Simulation summary

DFT (PBEsol) predicts that a single Ge adatom on bare AlN(10-10) (remark: not checked against measurements) has an energy of adsorption from the free atom (negative for stable adsorption) of -3.236 eV. optB88-vdW//rev-vdW-DF2 predicts that the reaction TiI4(g) + Si3H8(g) → TiSi2(s) + SiI4(g) + 4 H2(g) (remark: this method missed its lab check, putting depositions too far uphill) has a ΔE$_{el}$ for the reaction of 0.12 eV, a ΔG at 200 °C with each gas at 1 bar of -1.27 eV, a ΔG at 300 °C with each gas at 1 bar of -1.52 eV and a ΔG at 400 °C with each gas at 1 bar of -1.78 eV. r2SCAN on r2SCAN+rVV10 geometries gives a surface Hf atom (bonded to 3 O and 3 F, and to P of the adsorbate; 2.7 Å below the adsorbate-free surface's top heavy atom) beside intact adsorbed PH3 on a-HfO$_{2}$ (6.7 F/nm²) (coverage 0.84 × 10¹⁴ cm⁻²) (remark: one small patch, and a learned potential made the glass; the surface is metastable, as it has a lower form; a bond of the surface opens) a Hf Bader charge (ground state) of 2.63 e and a Bader charge on Hf in the core-hole state, including the charge of the hole of 2.76 e. HSE06 ΔSCF on r2SCAN geometries predicts that the complex formed by B at the Si position and vanadium at the Si position in 4H-SiC (P6$_{3}$mc, no. 186) (4H polytype, charge 0, on the Si site with 4 C at 1.89 to 1.90 Å and the Si site with 4 C at 1.88 to 1.89 Å, atom: V with 4 C at 1.90 to 1.96 Å, part of the defect) (remark: such values missed their lab check, which had only other elements) has a V 2p CLS vs. substitutional vanadium (V) on the Si site in charge state +1 of -0.47 eV. RPBE on r2SCAN geometries gives Ta at the Ti position in TiC (Fm$\bar{3}$m, no. 225) (remark: not checked against measurements) a solution energy of Ta relative to bulk Ta and bulk Ti of -0.15 eV. r2SCAN on PBEsol geometries gives Ru$_{48}$Ta$_{12}$N$_{40}$ in the amorphous state (structure obtained by quenching the liquid) (remark: some light atoms bonded to each other; a learned potential made the glass) a g(E$_{F}$) of 0.56 states/(eV atom). HSE06 on r2SCAN geometries predicts that an In atom (neighbours O at 2.09 and 2.14 Å; H at 2.02 Å; nearest metal Zn at 3.24 Å; 1.59 Å from the defect) with the most spin in its sphere at an O vacancy holding one H (charge 0; as H on metal; the missing O was bonded to 2 In and 2 Zn; nearest metals In at 1.6 Å, In at 2.1 Å, Zn at 2.3 Å, Zn at 3.1 Å and Zn at 3.5 Å) in amorphous In-Ga-Zn oxide (In:Ga:Zn = 5:1:6) (remark: a learned potential made the glass; it may ionize in a larger cell; this form is never the stable one in HSE06) has a local s spin magnetization inside the PAW sphere of 0.258 electrons, a p contribution to the atom's net spin in its projector augmented-wave (PAW) sphere of 0.084 electrons and a l = 2 spin population in the atom's PAW augmentation sphere of 0.000 electrons. rev-vdW-DF2 predicts that the reaction AlI* + H* → Al* + HI* on Al/Cu-terminated θ-CuAl2(101) (remark: this method missed its lab check; only an estimate, as no saddle converged) has an E$_{a}$ relative to separately adsorbed reactants of 1.80 eV. ωB97X-D3(BJ) predicts that the reactant-side complex (gas-phase silylation, CoCl$_{2}$ + SiH$_{2}$Cl$_{2}$ → Co(SiHCl$_{2}$)Cl + HCl) (on the quartet potential energy surface) has a Co–Cl distance (bond broken in the reaction) of 2.16 Å, a Co-Cl Mayer bond order (bond broken by the reaction) of 0.92, a H–Si distance (bond broken in the reaction) of 1.47 Å, a H-Si Mayer bond order (bond broken by the reaction) of 0.95, a d(Co–Si) for the bond formed by the reaction of 3.54 Å and a Mayer bond order of the Co–Si bond formed in the reaction of 0.00. PBEsol on HSE06 geometries gives F on O's site next to Zr on Y's site in cubic Y2O3 (Ia-3) (charge -1, spin 1/2, on the Y site with 6 O at a mean 2.28 Å, about C1 symmetry, nucleus: Zr with 5 O at 2.07 to 2.44 Å, part of the defect, 3.94 Å from the atom with the most spin) a Voronoi spin population of the atom of 0.009 electrons. r2SCAN molecular dynamics predicts that the recoil ejection of Mo from the surface of molybdenum (110) (clean starting surface, added hydrogen coverage 7.2 nm⁻²) (0 K, 0.84 nm² cell, one trajectory: Mo kicked outward along the normal with 8.211 eV, 10 Mo-Mo and 2 Mo-H bonds to the surface, 1.11 Å below the topmost atom) has a maximum force opposing ejection of the Mo atom of 2.81 eV/Å, a Mo rise at F$_{max}$ of 0.55 Å, an angle between the flight direction and the surface normal as the Mo comes clear of 0 °, an in-plane kinetic energy of Mo on leaving the surface of 0.00 eV, a total kinetic energy of the slab atoms at the moment the Mo comes clear of 0.32 eV and a max. displacement in the slab as the Mo gets clear of 0.22 Å. rev-vdW-DF2//r2SCAN+rVV10 gives the etch step *InCl2 + Cl2(g) → *InCl2-Cl + Cl (on 1 As) (Cl2 splitting its Cl-Cl bond; once the site has reacted with 2 Cl2) on clean (110) surface of InAs (surface unit cell of 1.57 nm²) (remark: not checked against measurements; a higher saddle may lie on the way; a lower path may exist; other bonds change too; the product isn't quite the equation's; the saddle covers only a later part of the step; the saddle covers only part of the step; the saddle may be that of another motion) a reverse activation energy of 1.47 eV. hybrid DFT (HSE06) gives Pt on Si's site near the interface of pseudomorphic Si0.75Ge0.25 on Si(001) (1.9 Å deep on the Si side of interface 1, 4 Si bonds at the site) (remark: one site in one model; one charge is only metastable) a thermodynamic charge transition level ε(+2/+1) referenced to the Si$_{0.75}$Ge$_{0.25}$ valence band maximum of -0.19 eV, an E$_{CBM}$(Si$_{0.75}$Ge$_{0.25}$) − ε(+2/+1) of 1.10 eV, a (+2/+1) charge transition level above the Si VBM of 0.08 eV, an E$_{CBM}$(Si) − ε(+2/+1) of 1.05 eV, a thermodynamic charge transition level ε(-1/-2) referenced to the Si$_{0.75}$Ge$_{0.25}$ valence band maximum of 0.98 eV and an E$_{CBM}$(Si$_{0.75}$Ge$_{0.25}$) − ε(-1/-2) of -0.07 eV. BEEF-vdW on rev-vdW-DF2 geometries predicts that an ordered monolayer of the sulfonic acid C4H10O3S (R-SO3H → RSO3* + H*, R = butyl, H* on a surface anion) on bare monoclinic ZrO2(-111) (4.51 molecules per nm², 2 per cell) (remark: not checked against measurements) has a grafting energy per molecule from the vapour onto the ungrafted surface (favourable when negative) of -1.97 eV. r2SCAN+rVV10 gives tetragonal (P42/nmc) Hf$_{0.5}$Zr$_{0.5}$O$_{2}$ co-doped with 9.38 at.% Sc and 9.38 at.% P (cation basis) (zero stress, one Hf$_{13}$Zr$_{13}$Sc$_{3}$P$_{3}$O$_{64}$ special quasirandom structure (SQS)) (remark: not checked against measurements; the tetragonal cell is distorted, and is tetragonal only on average) a pseudocubic short-axis length of 5.027 Å, an intermediate pseudo-cubic cell parameter of 5.108 Å and a long-axis lattice parameter of the pseudocubic cell of 5.170 Å. DFT (PBEsol) gives Ag(111)-supported Bi6 cluster (lowest-energy geometry found, no chemical reaction with the support) (remark: the same calculation in r2SCAN+rVV10 missed its lab check; a larger cell may hold a lower, longer shape) an E$_{b}$/n relative to isolated adatoms (positive = attractive) of 0.45 eV, a ΔE for detaching one adatom to infinite separation on the surface of 0.53 eV, a binding energy per atom relative to free atoms (positive = bound) of 3.25 eV, a reaction energy for dissociation into adsorbed fragments of 4 and 2 atoms of 0.46 eV and a reaction energy for dissociation into adsorbed fragments of 3 and 3 atoms of 0.05 eV. rev-vdW-DF2 + harmonic transition-state theory gives fluorine ingress at the Ni/Si-terminated (111) face of NiSi (axes b < a < c, the most weakly bound atom of an adsorbed layer of 5.2 F atoms/nm² (4 per cell), with the others left on the surface, from its most stable site up to 2.15 Å deep to that 2.15 to 4.3 Å deep) (remark: not checked against measurements; metastable, as a structure with another adatom moved lies lower) a log₁₀(k/s⁻¹) at 200 °C of 8.5, a log₁₀(k/s⁻¹) at 300 °C of 9.3 and a log₁₀(k/s⁻¹) at 400 °C of 9.8. r2SCAN+rVV10 predicts that a zero-bias (short-circuit) capacitor with Ni(001) contacts on both faces of a P42/nmc Hf$_{0.5}$Zr$_{0.5}$O$_{2}$(100) layer (8 cation planes thick, ordered alloy, clamped to the polar phase's lattice, pseudocubic indices, fourfold axis in the plane along the polar phase's long axis, fcc Ni strained to fit the film, abrupt single-domain model, at the narrower of its two interfaces) (remark: not checked against measurements) has an area-normalised count of contacts from film oxygen to electrode nickel of 15.1 per nm², a minimum distance between O in the film and Ni in the electrode of 1.94 Å, an average contact length d$_{avg}$ from oxygen in the film to nickel in the electrode of 1.99 Å, an area-normalised count of contacts from film zirconium to electrode nickel of 15.1 per nm², a minimum distance between Zr in the film and Ni in the electrode of 2.71 Å and an average contact length d$_{avg}$ from zirconium in the film to nickel in the electrode of 3.17 Å. HSE06 on r2SCAN geometries gives Cd on Si's site at the 90° Shockley partial in Si (Fd-3m) (Burgers vector 1/6⟨112⟩, line along ⟨110⟩, glide plane (111), core structure: glide set, with the double-period reconstruction, one defect per 15.4 Å of line) (remark: not checked against measurements) a stable q (core site, E$_{F}$ − E$_{V}$ = E$_{g}$/2) of 0.00 e, a thermodynamically stable defect charge state in bulk, midgap Fermi level of -1 e, a charge transition level ε(0/-1) at the dislocation core, relative to the bulk VBM of 0.70 eV, a charge transition level ε(-1/-2) at the dislocation core, relative to the bulk VBM of 0.84 eV, a charge transition level ε(+1/0) in the bulk, relative to the VBM of 0.20 eV and a charge transition level ε(0/-1) in the bulk, relative to the VBM of 0.47 eV. DD-r2SCAN gives the complex formed by a vacancy and interstitial H in C (Fd$\bar{3}$m, no. 227) (μ$_{tot}$(q = -1) = 2 μB, μ$_{tot}$(q = -2) = 1 μB) (remark: such barriers missed their lab check, and real ones can be far lower) a ΔE$_{b}$ for e⁻ capture (Marcus), initial charge state -1 of 1.30 eV. optB86b-vdW predicts that a parallel bilayer of GaSe-type AlS on GaS in AbbA BccB stacking (sites labeled bottom to top, uppercase for anions and lowercase for cations, strained to the same lattice parameter) (remark: not checked against measurements) has a VBM relative to the vacuum level above of -6.144 eV and a conduction band minimum relative to the top vacuum level of -4.294 eV. DFT (r2SCAN) predicts that interstitial O in a-InGaZnO$_{4}$ at a reduced density of 5.53 g/cm³ (charge -2, as an oxide ion, with O bonded to Ga at 1.84 Å, Zn at 1.97 Å, In at 2.18 Å, Zn at 2.28 Å) (remark: a learned potential made the glass) has a highest local vibrational mode frequency of the defect (harmonic, frozen host) of 615 cm^-1 and a Bader partial charge on that oxygen of -1.31 e. r2SCAN ΔSCF on r2SCAN+rVV10 geometries predicts that a Xe atom (no bond to the surface) of reacted XeF2 (split into Xe (with no bond to the surface) and 2 × F (on La)) on hydroxylated (0001) slab of hexagonal La$_{2}$O$_{3}$ (OH coverage: 10.0 nm⁻²) (coverage 0.83 × 10¹⁴ cm⁻²) (remark: not checked against measurements; one of several forms of this termination; the surface is metastable, as it has a lower form; other products may be lower; a little less sure, as it converged slowly) has a ΔBE(Xe 3d5/2) vs. gas-phase XeF$_{2}$ (reference Xe bonded to 2 F) of -4.94 eV and a core-hole screening part of the Xe 3d5/2 CLS relative to Xe coordinated to 2 F in an isolated XeF$_{2}$ molecule of -0.93 eV. DFT (r2SCAN) gives vacancy-assisted Cd migration in MoSi$_{2}$ (I4/mmm, no. 139) (replacing silicon, with a silicon-site vacancy as its partner) (remark: not checked against measurements; activation energies built on it missed their lab check) a migration barrier within the (001) plane of 0.82 eV, an upper limit on the migration energy for diffusion in all three dimensions of 1.78 eV and a peak energy of the highest impurity–vacancy exchange step, measured from the most strongly bound impurity–vacancy pair of 0.37 eV.